At the DFT (LDA) level, the (11-20) ZrInSeS surface [R3m] (film 5.4 angstroms in thickness) shows a density of states within about 0.2 eV of the Fermi level of 0.383 states/eV per atom.

According to r2SCAN+SOC, the (010) BaZnInGa2 surface [Imm2] (film 11.3 angstroms in thickness) (remark: doubtful) has a density of states within about 0.2 eV of the Fermi level of 0.465 states/eV per atom.

At the DFT-HSE06 level, the (311) surface of Ag [Fm-3m] (15.9 Å film) shows a density of states within about 0.2 eV of the Fermi level of 0.239 states/eV per atom.

According to DFT-PBEsol, the (100) surface of Hf3NbCN2 [I4mm] (4.5 Å film) (remark: doubtful) has a density of states within about 0.2 eV of the Fermi level of 0.497 states/eV per atom.

At the DFT-r2SCAN level, the (100) La5GaSe4 surface [I4/m] (film 14.4 angstroms in thickness) shows a density of states within about 0.2 eV of the Fermi level of 0.496 states/eV per atom.

According to DFT-r2SCAN, the (001) CaScSb surface [I4/mmm] (film 16.0 angstroms in thickness) has a density of states within about 0.2 eV of the Fermi level of 1.096 states/eV per atom.

According to optPBE-vdW, the (10-10) Mg3RhPt2 surface [P-3m1] (film 3.8 angstroms in thickness) (remark: doubtful) has a density of states within about 0.2 eV of the Fermi level of 0.791 states/eV per atom.

At the vdW-DF2 level, the (001) IrPd8 surface [I4/mmm] (film 7.7 angstroms in thickness) shows a density of states within about 0.2 eV of the Fermi level of 1.997 states/eV per atom.

At the DFT (LDA) level, YGaGe [P3m1] shows a density of states within about 0.2 eV of the Fermi level of 0.157 states/eV per atom and a mean Fermi velocity of 5.496 10⁵ m/s.

According to DFT-r2SCAN, the (10-11) surface of Ta5Nb2Ni6 [R-3m] (4.2 Å film) has a density of states within about 0.2 eV of the Fermi level of 1.016 states/eV per atom.

At the DFT-HSE06 level, the (001) surface of Mg3ZnAl [C2/m] (8.3 Å film) shows a density of states within about 0.2 eV of the Fermi level of 0.304 states/eV per atom.

According to DFT-r2SCAN, a (11-20)-oriented film of IrCu3Al6 (around 8 angstroms thick, outermost aluminum swapped out for titanium) has a density of states within about 0.2 eV of the Fermi level of 0.633 states/eV per atom, a spin polarisation near the Fermi level of 19.19 % and a largest spin moment on one atom of 1.173 μB.

According to DFT-HSE06, the (100) marcasite-type RuN2 surface (film 6.1 angstroms in thickness) has a density of states within about 0.2 eV of the Fermi level of 0.470 states/eV per atom.

At the DFT-PBEsol level, the (10-10) MgSc2B6 surface [P6/mmm] (film 18.6 angstroms in thickness) shows a density of states within about 0.2 eV of the Fermi level of 0.230 states/eV per atom.

According to BEEF-vdW, the (110) MnCu2Ga surface [Fm-3m] (film 4.1 angstroms in thickness) has a density of states within about 0.2 eV of the Fermi level of 0.542 states/eV per atom, a spin polarisation near the Fermi level of -14.99 % and a largest spin moment on one atom of 3.899 μB.

According to DFT-r2SCAN, AlB3P2As2 [P3m1] has a density of states within about 0.2 eV of the Fermi level of 0.117 states/eV per atom.

According to r2SCAN+SOC, the (0001) surface of Pt2Te [P63/mmc] (8.7 Å film) has a density of states within about 0.2 eV of the Fermi level of 0.493 states/eV per atom.

At the DFT-r2SCAN level, the (110) LaPt3Al2 surface [Cmcm] (film 6.3 angstroms in thickness) shows a density of states within about 0.2 eV of the Fermi level of 0.586 states/eV per atom.

According to DFT-PBEsol, the (100) surface of YPt2Cu [I4/mmm] (6.1 Å film) (remark: doubtful) has a density of states within about 0.2 eV of the Fermi level of 0.523 states/eV per atom.

At the AM05 level, the (100) TiNi3 surface [I4/mmm] (film 5.3 angstroms in thickness) shows a density of states within about 0.2 eV of the Fermi level of 1.065 states/eV per atom.

At the DFT-PBEsol level, the (110) surface of Cu8Ge [I4/mmm] (10.7 Å film) shows a density of states within about 0.2 eV of the Fermi level of 0.329 states/eV per atom.

At the DFT-PBEsol level, the (100) ScRh2Si2 surface [I4/mmm] (film 5.9 angstroms in thickness) shows a density of states within about 0.2 eV of the Fermi level of 0.527 states/eV per atom.

At the DFT-PBEsol level, the (001) Mg8Rh2Au surface [C2/m] (film 12.4 angstroms in thickness) (remark: doubtful) shows a density of states within about 0.2 eV of the Fermi level of 0.363 states/eV per atom.

According to DFT-r2SCAN, a (11-20)-oriented film of Y4PdCu2Zn (~7 Å thick ({110} of the parent cubic lattice), outermost Cu replaced by Ag) has a density of states within about 0.2 eV of the Fermi level of 0.796 states/eV per atom.